When ordered Hf0.5Zr2.5Ti2Si3 (space group Amm2) (+3% biaxial strain in the (001) plane) is calculated with GGA-PBE, the longest Si–neighbour distance in the first coordination sphere is 3.208 Å and the (001) out-of-plane strain is -1.562 %.
When GeN4Si2 (space group Pm) (+2% uniaxial strain along [010]) is calculated with DFT-LDA, the longest Si–neighbour distance in the first coordination sphere is 1.783 Å and the average lateral strain is -0.410 %.